Calculated properties

r²SCAN gives Pr2Co2Al in No. 71 a Curie temperature without 4f moments of 314 K.